Calculated properties

Formula  Symmetry  System  Method  Remark  Result
Y2Fe2CSi2  C2/m  Sn substituting for Si, 1 in 8  LDA  -  near-Fermi-level density of states (DOS, window half-width ≈ 0.4 eV) 0.506 states/eV per atom
Mg3HfTi2N6  C2/m  S substituting for N (site 2 of 2), 1 in 18  HSE  doubtful: it includes the strain energy of another functional's geometry  ΔE$_{sub}$ 1.77 eV
IrNiSn$_4$ (101)  No. 123  7.2 Å thick  r2SCAN+rVV10  -  E$_{surf}$ 0.92 J/m²
MgZnBi  No. 12  2D sheet, thickness of 3 layers  HSE06+D3(BJ)  -  electron work function 4.04 eV